Calculated properties

Formula; Case; Theory; Remark; Result
amorphous In-Ga-Zn-O (In:Ga:Zn = 1:4:1); "O atom (bonded to 1 In and 2 Zn; 3.90 Å from the defect) at an O vacancy holding two H (charge 0; as two H on metals; the missing O was bonded to 2 Ga and 1 Zn; nearest metals Ga at 1.8 Å, Ga at 2.4 Å, Zn at 2.6 Å, Ga at 3.0 Å and Ga at 3.6 Å)"; r2SCAN; "such values missed their lab check; a learned potential made the glass; includes a lasting rearrangement of the glass"; "quadrupole coupling C_Q of ¹⁷O 4.16 MHz; field-gradient asymmetry η 0.37"
amorphous Ga-Zn oxide (Ga:Zn = 1:2); "O atom (bonded to 4 Zn; 2.97 Å from the defect) at an O vacancy with one H 2.8 Å away (charge -1; as H on metal; the missing O was bonded to 3 Ga; the metals nearest to the vacant site are Ga at 1.5 Å, Ga at 1.6 Å, Ga at 2.5 Å, Zn at 3.3 Å and Zn at 3.7 Å)"; r2SCAN; "such values missed their lab check; a learned potential made the glass; metals trap two of the electrons, and in HSE06 such forms are almost never as stable as charge +1"; "quadrupole coupling C_Q of ¹⁷O -1.82 MHz; field-gradient asymmetry η 0.66"
In-Zn-O in the amorphous phase (In:Zn at. ratio 1:2); "O atom (bonded to 4 Zn; 2.92 Å from the defect) at interstitial H (charge -1; as H on metal; nearest metals Zn at 1.6 Å, Zn at 1.8 Å, Zn at 2.5 Å, In at 2.9 Å and Zn at 3.3 Å)"; r2SCAN; "such values missed their lab check; a learned potential made the glass; usually not the lowest form at this charge"; "quadrupole coupling C_Q of ¹⁷O -1.55 MHz; field-gradient asymmetry η 0.17"
amorphous In-Ga-Zn-O (In:Ga:Zn = 3:2:1); "O atom (bonded to 4 In; 3.02 Å from the defect) at an O vacancy holding one H (charge +1; as H on metal; the missing O was bonded to 2 In and 1 Ga; nearest metals Ga at 1.8 Å, In at 2.2 Å, In at 2.3 Å, In at 3.6 Å and Ga at 3.7 Å)"; HSE06 on r2SCAN geometries; "such values missed their lab check; a learned potential made the glass"; quadrupole coupling C_Q of ¹⁷O 1.42 MHz
amorphous In-Ga-Zn-O (In:Ga:Zn = 5:1:3); "O atom (bonded to 2 In and 2 Zn; 3.40 Å from the defect) at interstitial H (charge +1; as a hydroxyl; nearest metals Zn at 2.6 Å, In at 2.6 Å, In at 2.7 Å, In at 2.7 Å and In at 2.8 Å)"; LAK on r2SCAN geometries; "such values missed their lab check; a learned potential made the glass"; quadrupole coupling C_Q of ¹⁷O -1.06 MHz
amorphous In-Ga-Zn-O (In:Ga:Zn = 1:1:4); O atom (bonded to 1 Ga and 3 Zn at 1.85 to 2.19 Å), defect-free quenched configuration #5; r2SCAN with semicore states; "such values missed their lab check; a learned potential made the glass"; quadrupole coupling C_Q of ¹⁷O -2.98 MHz
In-Ga-O in the amorphous phase (In:Ga at. ratio 1:5); "O atom (bonded to 1 In and 3 Ga; 3.01 Å from the defect) at interstitial H (charge +1; as a hydroxyl; nearest metals Ga at 2.3 Å, In at 2.6 Å, Ga at 2.7 Å, In at 2.9 Å and In at 2.9 Å)"; r2SCAN; "such values missed their lab check; a learned potential made the glass"; "quadrupole coupling C_Q of ¹⁷O 2.79 MHz; field-gradient asymmetry η 0.17"
Ga-Zn-O in the amorphous phase (Ga:Zn at. ratio 5:1); O atom (bonded to 2 Ga and 1 Zn at 1.84 to 2.06 Å), defect-free quenched configuration #3; LAK on r2SCAN geometries; "such values missed their lab check; a learned potential made the glass"; quadrupole coupling C_Q of ¹⁷O 4.79 MHz